## MnFeNiH3 (space group Cmmm, #65)
DFT-r2SCAN results
net spin moment: 1.07 Bohr magnetons per atom

## PbCd2Se4 (space group P-3m1, #164)
DFT-r2SCAN results
net spin moment: 0.00 Bohr magnetons per atom

## MgV2Cl6 (space group R3, #146)
r2SCAN+U results
net spin moment: 0.67 Bohr magnetons per atom

## ordered Cs0.25Li0.75N3 (space group C2, #5)
DFT-r2SCAN results
net spin moment: 0.00 Bohr magnetons per atom

## Lu(CN2)Cl (space group Cmmm, #65)
DFT-PBE results
net spin moment: 0.00 Bohr magnetons per atom

## Li2MgF4 (space group R3m)
DFT-r2SCAN results
net spin moment: 0.00 Bohr magnetons per atom

## Li2CaSiO4 (space group I-42m)
DFT-PBE results
net spin moment: 0.00 Bohr magnetons per atom

## MnN2O2Cl4 (space group C2/m, #12)
r2SCAN+rVV10 results
net spin moment: 0.56 Bohr magnetons per atom

## CaFeO(BO3) (space group Cm, #8)
DFT-r2SCAN results
net spin moment: 0.00 Bohr magnetons per atom

## TmBiO3 (space group R-3, #148)
DFT-r2SCAN results
remark: 4f moments left out
net spin moment: 0.00 Bohr magnetons per atom

## Fe2PtSn (space group I4/mmm)
DFT-r2SCAN results
net spin moment: 0.00 Bohr magnetons per atom

## AgAuO2 (space group I41/amd, #141)
r2SCAN+rVV10 results
net spin moment: 0.00 Bohr magnetons per atom